Within transition-state theory on optB88-vdW//r2SCAN+rVV10, the reaction aniline → C6H6N* + H* (by C-H scission) on clean (111) facet of Cu (0.88 nm² cell, gas at 10 Pa) (remark: r2SCAN+rVV10 missed its lab check on sticking probabilities; with estimated vibrations) is found to have a log10 of the rate constant from the adsorbed state in s⁻¹ at 250 °C of -1.2.
Within transition-state theory on optB88-vdW//r2SCAN+rVV10, the reaction MoCl5 → MoCl4* + Cl* at a full inhibitor layer of 1-octanethiol (bound by OctSH + OH* → C8H17S* + H2O; 4.5 per nm²) on a-Al$_2$O$_3$ with a surface OH coverage of 7.2 per nm² (1.11 nm² cell, gas at 10 Pa) (remark: not checked against measurements; from a constrained structure, not a true saddle; one patch of a glass that a learned potential made; the slab has a lower form; with estimated vibrations) is found to have a log10 of the rate constant from the adsorbed state in s⁻¹ at 400 °C of -12.5.
Within transition-state theory on rev-vdW-DF2//r2SCAN+rVV10, the reaction O-[C3H9Si]* + MoCl5 → O-MoCl4* + [C3H9Si]Cl at a full inhibitor layer of (dimethylamino)trimethylsilane (bound by SiMe3(NMe2) + H* → SiC3H9* + C2H7N; 2.0 per nm²), less one molecule per cell, on β-Si3N4(0001) with 6.0 OH and 6.0 NH per nm² (1.50 nm² cell, gas at 10 Pa) (remark: not checked against measurements; an unconfirmed saddle; the slab has a lower form; with estimated vibrations) is found to have a log10 of the rate constant from the adsorbed state in s⁻¹ at 400 °C of -9.6.
Within transition-state theory on optB88-vdW//r2SCAN+rVV10, the reaction [C6H13S]* + Ru(tmm)(CO)3 → [C6H13S]Ru(tmm)(CO)2* + CO (Ru(tmm)(CO)3 = tricarbonyl(trimethylenemethane)ruthenium) at a full inhibitor layer of hexanethiol (bound by HexSH → C6H13S* + ½ H2; 5.7 per nm²), less one molecule per cell, on bare Ru(0001) (1.57 nm² cell, gas at 10 Pa) (remark: not checked against measurements; from a constrained structure, not a true saddle; with estimated vibrations) is found to have a log10 of the rate constant from the adsorbed state in s⁻¹ at 250 °C of -14.2.